First-principles data

BaSrZnAl (space group R3m) by MACE-MPA-0 (machine-learned potential) (remark: doubtful: it relaxed to a cell whose proportions differ from the given one's by over 8%) => Hill shear modulus 8.36 GPa, VRH Young's modulus 21.04 GPa, c11 34.65 GPa, c12 6.72 GPa, c13 8.92 GPa, c33 17.81 GPa
Ni₃B (space group Cmcm) by SevenNet-l3i5 (machine-learned potential) => Hill shear modulus 75.37 GPa, VRH Young's modulus 203.1 GPa, Hill-averaged Poisson ratio 0.347, speed of sound (longitudinal, polycrystalline) 6.225 km/s, S-wave velocity of the polycrystalline material 3.011 km/s, Debye temperature (elastic) 478.6 K
Pd₆CuGa₅ (space group P2/m) by PET-MAD-S 1.6 (machine-learned potential) (remark: doubtful: it relaxed to a cell whose proportions differ from the given one's by over 8%) => Hill shear modulus 42.68 GPa, VRH Young's modulus 115.5 GPa, Hill-averaged Poisson ratio 0.353, speed of sound (longitudinal, polycrystalline) 4.285 km/s, S-wave velocity of the polycrystalline material 2.045 km/s, Debye temperature (elastic) 282.4 K
KNa₂YCl₆ (space group R3̄) by PBEsol => Hill shear modulus 8.26 GPa, VRH Young's modulus 21.71 GPa, c11 27.69 GPa, c12 13.06 GPa, c13 15.62 GPa, c33 32.77 GPa
Y₃AlN (space group Cmcm) by PET-MAD-S 1.6 (machine-learned potential) => Hill shear modulus 49.32 GPa, VRH Young's modulus 119.4 GPa, Hill-averaged Poisson ratio 0.211, speed of sound (longitudinal, polycrystalline) 5.404 km/s, S-wave velocity of the polycrystalline material 3.272 km/s, Debye temperature (elastic) 383.2 K
Ba₂AlBiO₆ (space group Fm3̄m) by SevenNet-l3i5 (machine-learned potential) => Hill shear modulus 83.12 GPa, VRH Young's modulus 204.2 GPa, c11 213.8 GPa, c12 80.93 GPa, c44 96.58 GPa, Hill-averaged Poisson ratio 0.228
TaW₄Ir₅ (space group P4/mmm) by PET-OMat-S (machine-learned potential) => Hill shear modulus 163.9 GPa, VRH Young's modulus 417.9 GPa, c11 610.2 GPa, c12 98.93 GPa, c13 205.2 GPa, c33 553.8 GPa
Fe2PtNi (space group R-3m) by MACE-MPA-0 (machine-learned potential) => Hill shear modulus 69.95 GPa, VRH Young's modulus 187.1 GPa, c11 318.5 GPa, c12 144.9 GPa, c13 120.5 GPa, c33 317.1 GPa